Calculations on KAsSeO$_6$ [#149] with HSE06 hybrid DFT yield a volume of 13.6 Å³/atom.

Calculations on D03 Fe3Co [Fm-3m] with DFT-LDA yield a volume of 10.6 Å³/atom.

With GGA-PBEsol, we obtain for HfSnGe$_2$O$_8$ [#44] a volume of 10.9 Å³/atom.

With r2SCAN meta-GGA, we obtain for Na$_3$Tl$_2$Br$_5$ [#12] a volume of 31.2 Å³/atom.

Calculations on BaCu$_2$Al [#59] with PET-MAD-S 1.6 (machine-learned potential) yield a volume of 23.1 Å³/atom.

With r2SCAN meta-GGA, we obtain for chalcopyrite magnesium silicon arsenide a volume of 23.4 Å³/atom.

Calculations on Zr$_8$Bi [#139] with r2SCAN meta-GGA yield a volume of 23.4 Å³/atom.

Calculations on WMo$_2$Ge$_4$Si$_2$ [#42] with r2SCAN meta-GGA yield a volume of 14.5 Å³/atom.